DFT-PBEsol run on Ruddlesden-Popper Sr5Ti4O13 with 1 Hf for Ti in 2 formula units, stress-free, space group P1, the ideal Ruddlesden-Popper cell's axes a ≤ b (remark: not checked against measurements) finished: unit cell parameter a = 3.902 Å, unit cell parameter b = 3.902 Å, c-axis lattice constant = 36.095 Å, V/f.u. = 274.82 Å^3, mean bridging-anion bond angle between neighbouring octahedra = 172.6 degrees
DFT-PBEsol run on NaCl-type AlN with 4.17% Sr and 4.17% Hf substitution on the cation sublattice, stress-free, one quasi-random Al44Sr2Hf2N48 cell (remark: not checked against measurements) finished: a lattice parameter = 4.137 Å
r2SCAN+rVV10 run on NaCl-type Al0.75Sc0.25N with 2.08% Mg and 2.08% Si substitution on the cation sublattice, stress-free, one quasi-random Al34Sc12SiMgN48 cell (remark: not checked against measurements) finished: a lattice parameter = 4.171 Å
r2SCAN+rVV10 run on perovskite (CaTiO3)_8 containing 2 Ca-site Nd and 2 Ti-site Al, one quasi-random cell, stress-free, space group Pm, pseudocubic axes a ≤ b ≤ c (remark: not checked against measurements) finished: unit cell parameter a = 3.795 Å, unit cell parameter b = 3.800 Å, c-axis lattice constant = 3.804 Å, V/f.u. = 54.86 Å^3
DFT-PBEsol run on SrTiO3 (perovskite, 8 f.u. cell, 4 Ba in place of Sr), one quasi-random cell, (110) film clamped to the lattice of SrRuO3, space group Cc, pseudocubic axes a ≤ b (remark: not checked against measurements; functionals give different space groups; for one orientation of the dopants) finished: unit cell parameter a = 3.936 Å, unit cell parameter b = 3.936 Å, c-axis lattice constant = 3.900 Å, V/f.u. = 60.41 Å^3, mean bridging-anion bond angle between neighbouring octahedra = 174.4 degrees, largest deviation of α, β or γ from 90° = 1.0 degrees
DFT-HSE06 run on polar orthorhombic (Pca21) Hf0.75Zr0.25O2 with Ge on 6.25% of the cation sites, stress-free, one quasi-random Hf23Zr7Ge2O64 cell (remark: not checked against measurements) finished: a lattice parameter = 5.294 Å, b-axis lattice parameter = 5.016 Å, c-axis lattice parameter = 5.054 Å
DFT (LDA) run on polar o-HfO2 co-doped on the cation sublattice with Al (3.12%) and P (3.12%), stress-free, one quasi-random Hf30AlPO64 cell (remark: not checked against measurements; a more distorted form of the stress-free polar phase is lower) finished: a lattice parameter = 5.188 Å, b-axis lattice parameter = 4.968 Å, c-axis lattice parameter = 4.995 Å
r2SCAN+rVV10 run on Cd-substituted ZnS in the layered hexagonal phase, kept flat, with Cd at 41.7% cation-site occupancy, stress-free, one quasi-random Zn28Cd20S48 cell (remark: not checked against measurements) finished: a lattice parameter = 4.125 Å, c-axis lattice parameter = 5.773 Å